Simulation summary

| compound | symmetry | case | method | remark | result |
|---|---|---|---|---|---|
| EuAl4 | I4/mmm | (100) surface, 4.3 Å film | LDA | doubtful: it includes the strain energy of another functional's geometry | surface energy 1.1 J/m2 |
| Hf3Ge2 | P4/mbm | (100) surface, 3.5 Å film | rVV10 | - | density of states within about 0.2 eV of the Fermi level 1.466 states/eV per atom |
| VO2 | - | (100) film, about 11 Å thick, with Se for the outermost O | LDA | - | work function 5.1 eV |
| Ca2TiSnO6 | P4/mmm | - | PBEsol | - | volume 12 Å³/atom |
| HfRh3 | Pm-3m | Zr substituting for Hf, 1 in 8 | PBEsol | doubtful: it includes the strain energy of another functional's geometry | substitution energy 0.2 eV |
| Zn4S2SeTe | Cm | (010)-oriented surface, 4.0 Å film | HSE06@PBE | - | calculated smallest direct gap 3.550 eV |
| AgCuAl2 | Imm2 | (100) surface, 4.4 Å film | PW91 | - | work function 4.2 eV |
| HgZnBiBr | P3m1 | (11-20) surface, 4.7 Å film | PBEsol | - | calculated band gap 1.3 eV |
| Li4Cd2SiGeO8 | C2 | - | PBE+D3 | - | energy of mixing from Li2CdGeO4 and Li2CdSiO4 in the C2221 structure 1.047 meV/atom |
| LaPt5 | P6/mmm | B_i⁰ defect, 36-atom cell | r²SCAN | - | density of states within about 0.4 eV of the Fermi level 0.619 states/eV per atom |
| Sn4S6TeSe | R3m | - | PBEsol | - | bulk modulus 39 GPa |
| Ru2Al3 | I4/mmm | (001)-oriented surface, 21.4 Å film | LDA | - | surface energy 1.4 J/m2 |
| RuCoGaAl | P4mm | - | PBE | - | density of states within about 0.2 eV of the Fermi level 0.599 states/eV per atom; mean Fermi velocity 3.551 10⁵ m/s; shear modulus (Hill average) 99.38 GPa; Young's modulus (Hill average) 253.6 GPa; elastic constant C11 287.9 GPa; elastic constant C12 131.0 GPa |
| Cd2ZnCl6 | C2/m | - | GLLB-SC | - | electron effective mass 0.44 m_e |
| Pd4Se | P-421c | (001) surface, 8.5 Å film | r²SCAN | doubtful: it includes the strain energy of another functional's geometry | surface energy 1.2 J/m2 |
| AuCuSn8 | C222 | (010)-oriented surface, 6.1 Å film | PBEsol | - | calculated band gap 0.0 eV |